DFT results

* WN in No. 221, one O atom captured by the W monovacancy, O next to 3 W, host N displaced off the lattice sites: RPBE on rescaled r²SCAN geometries (remark: not checked against measurements; the lowest interstitial has a host atom off its site, which may take a high barrier to reach; in the undisturbed crystal it would dissolve less, bind to vacancies much more strongly and perhaps move faster) interstitial O–vacancy binding energy without zero-point correction (positive = attractive) 2.43 eV, Eb(O–vacancy) for interstitial O (positive = bound, incl. r²SCAN ZPE) 2.43 eV
* MoP in P-6m2, O trapped at a vacancy of Mo, O next to 2 Mo and 4 P: RPBE on rescaled r²SCAN geometries (remark: not checked against measurements) interstitial O–vacancy binding energy without zero-point correction (positive = attractive) 1.01 eV, Eb(O–vacancy) for interstitial O (positive = bound, incl. r²SCAN ZPE) 1.03 eV
* Re in No. 194, O at a vacancy trap site, O next to 3 Re: RPBE on rescaled r²SCAN geometries (remark: not checked against measurements) interstitial O–vacancy binding energy without zero-point correction (positive = attractive) 2.17 eV, Eb(O–vacancy) for interstitial O (positive = bound, incl. r²SCAN ZPE) 2.21 eV
* NbSi2 in No. 180, one O atom captured by the Si monovacancy, O next to 1 Si: RPBE on rescaled r²SCAN geometries (remark: not checked against measurements) interstitial O–vacancy binding energy without zero-point correction (positive = attractive) 1.65 eV, Eb(O–vacancy) for interstitial O (positive = bound, incl. r²SCAN ZPE) 1.66 eV